Calculated properties

We ran Boltzmann equation in PET-OMat, on a structure that the potential relaxed and DFT didn't on Mg3 Nb2 O8 [C2/c] (temperature: 300) and found that its directionally averaged lattice contribution to the thermal conductivity at 300 K (MLFF + BTE) is 4.50 W/(m K), its lattice thermal conductivity along the most conductive direction at 300 K from the Boltzmann transport equation with a machine-learned potential is 6.15 W/(m K), its lowest principal lattice thermal conductivity (LTC) at 300 K from a phonon BTE calculation with a machine learning potential (MLP) is 3.64 W/(m K), its κL,max/κL,min at 300 K (MLIP, BTE) is 1.69, its isotropic average of κl at 300 K in the absence of isotopic disorder (MLFF-based Boltzmann transport calculation) is 4.52 W/(m K) and its avg. phonon linewidth/frequency (300 K, BTE, ML potential) is 1.80 %. When Ga1 Nb1 Ti1 [P63/mmc] is calculated with r2SCAN, the enthalpy of formation is -0.5 eV per atom.